Calculated properties

Ga₂Al₄P₃As₃ (space group P3m1)
functional: r2SCAN
remark: without LO-TO splitting
maximum zone-center phonon frequency (no LO-TO splitting): 462 1/cm